formula  symmetry  functional  energy of formation [eV/atom]
trigonal RbK3Na2P2  P3m1  r²SCAN  -0.39